{"formula": "Sn5Ag9", "sg": "P3m1", "xc": "vdW-DF-C09", "atomic volume [Å3/atom]": 21}
{"formula": "Sn4S5Se3", "sg": "Cm", "case": "2 GPa", "xc": "PBE+D3(BJ)", "atomic volume [Å3/atom]": 23}
{"formula": "FeCsSe2O8", "sg": "P321", "xc": "r²SCAN", "maximum site-projected spin moment [Bohr magnetons]": 4.160}
{"formula": "α-quartz-type carbon dioxide", "xc": "GGA-PBEsol", "crystal density [g cm⁻³]": 3.413, "average nearest-neighbor distance ⟨d_NN⟩ [Å]": 1.391, "unit cell dimension a [Å]": 4.023, "c lattice constant [Å]": 4.583, "average nearest-neighbor distance at the 4-coordinate C site [Å]": 1.394, "measured": "CO2 (cubic, Pa-3): density 1.56 g/cm³ (194 K)"}
{"formula": "RuAl2", "sg": "I4/mmm", "case": "-1% uniaxial strain along [100]", "xc": "GGA-PBEsol", "atomic volume [Å3/atom]": 14}
{"formula": "VTiO4", "sg": "Cmmm", "case": "under biaxial strain of +1% in the (010) plane, other dimensions fixed", "xc": "GGA-PBE", "calculated E_g [eV]": 0.0}
{"formula": "TiHfCN", "sg": "P4/mmm", "case": "+2% biaxial strain in the (001) plane", "xc": "GGA-PBEsol", "remark": "without LO-TO splitting", "highest phonon wavenumber at q = 0 (without LO–TO splitting) [cm-1]": 662}
{"formula": "Ru2GeSi", "sg": "Pmn21", "case": "(001) biaxial strain, ε = -1%", "xc": "GGA-PBEsol", "longest Ru bond length in the first coordination shell [Å]": 2.522, "ε_⊥ (normal to the (001) plane) [%]": 0.872}
{"formula": "ScSbSeTe2", "case": "sheet, +1% uniaxial strain along a shortest lattice vector, other dimensions held", "xc": "DFT-LDA", "remark": "doubtful", "electron affinity χ [eV]": 5.3}
{"formula": "HfGeSi2O8", "sg": "Pm", "xc": "GGA-PBEsol", "average nearest-neighbor distance at the 6-coordinate Hf site [Å]": 2.041}
{"formula": "SnSi3CGe3", "sg": "Pmm2", "case": "(001) biaxial strain, ε = -1.2%", "xc": "GGA-PBEsol", "atomic volume [Å3/atom]": 19}
{"formula": "CdPbSeTe", "sg": "R3m", "xc": "GGA-PBEsol", "atomic volume [Å3/atom]": 28}
{"formula": "In2CO", "sg": "P-6m2", "xc": "DFT-LDA", "density of states N(E) averaged over approximately E_F ± 0.2 eV [states/eV per atom]": 0.124}
{"formula": "MoNb", "sg": "Cmmm", "xc": "PET-OMAD-S (machine-learned potential)", "lowest zone-centre optic mode frequency (negative when imaginary) [cm-1]": 175.4}
{"formula": "Ga3AlAs4", "sg": "Amm2", "case": "+4.5% shear strain between [100] and [010]", "xc": "MACE-MPA-0 (machine-learned potential)", "strain energy per atom [meV per atom]": 3.033, "shear stress τ [GPa]": 0.907}
{"formula": "ZnPbSeTe", "sg": "R3m", "xc": "GGA-PBE", "remark": "without LO-TO splitting", "highest phonon wavenumber at q = 0 (without LO–TO splitting) [cm-1]": 169}
{"formula": "PTaC2", "sg": "P3m1", "xc": "optB88-vdW", "density of states N(E) averaged over approximately E_F ± 0.4 eV [states/eV per atom]": 0.197}
{"formula": "Ni8La3Si6", "sg": "Fmmm", "xc": "GGA-PBE", "atomic volume [Å3/atom]": 15}
{"formula": "Mg3CoF8", "sg": "Cmmm", "case": "+2% biaxial strain in the (100) plane", "xc": "GGA-PBEsol", "magnetic moment per atom [μ_B/atom]": 0.2}
{"formula": "Al6Cu5Ir", "sg": "Pmmm", "xc": "GGA-PBEsol", "atomic volume [Å3/atom]": 13}
{"formula": "Pd3Ti3GeSi2", "sg": "P-62m", "case": "(0001) biaxial strain, ε = -3.6%", "xc": "r²SCAN", "atomic volume [Å3/atom]": 15}
{"formula": "Nb2TaVN4", "sg": "P3m1", "xc": "PET-MAD-S 1.6 (machine-learned potential)", "lowest zone-centre optic mode frequency (negative when imaginary) [cm-1]": 114.5}
{"formula": "ZrTi2VSi4", "sg": "Pmmm", "case": "at 3 GPa", "xc": "r2SCAN+D3(BJ)-ATM", "density of states N(E) averaged over approximately E_F ± 0.2 eV [states/eV per atom]": 0.523}
{"formula": "SnSSe", "sg": "P-3m1", "xc": "r2SCAN+D3(BJ)", "lowest zone-centre optic mode frequency (negative when imaginary) [cm-1]": 24.50, "mean high-frequency relative permittivity": 7.914}
{"formula": "MnFeCo3Ni3", "sg": "R-3m", "xc": "GGA-PBEsol", "magnetic moment per atom [μ_B/atom]": 1.4}
{"formula": "SnMgO2", "sg": "P4mm", "case": "at 3 GPa", "xc": "PBE+D3(BJ)", "remark": "doubtful", "unit cell dimension a [Å]": 3.835, "c lattice constant [Å]": 4.190}
{"formula": "GaAs", "case": "sheet", "xc": "PET-OMat-S (machine-learned potential)", "lowest zone-centre optic mode frequency (negative when imaginary) [cm-1]": -105.1}
{"formula": "MoNbS2Se2", "sg": "P3m1", "case": "(0001) biaxial strain, ε = -0.8%", "xc": "GFN1-xTB (tight binding)", "atomic volume [Å3/atom]": 18}
{"formula": "BiLaBaCl8", "sg": "C2", "case": "+1% [010] uniaxial strain", "xc": "GGA-PBEsol", "remark": "doubtful", "electron band mass [m_0]": 1.09}
{"formula": "Mg3PAs", "sg": "Pmm2", "case": "+1.5% biaxial strain in the (010) plane", "xc": "GGA-PBEsol", "remark": "doubtful", "mean high-frequency relative permittivity": 8.101}
{"formula": "B2NSb", "sg": "R3m", "xc": "SCAN", "remark": "doubtful: it includes the strain energy of another functional's geometry", "formation enthalpy [eV atom⁻¹]": 0.8}
{"formula": "MoVB4", "sg": "Pmmm", "case": "cell parameters taken from NbMoB4", "xc": "GGA-PBE", "calculated E_g [eV]": 0.0}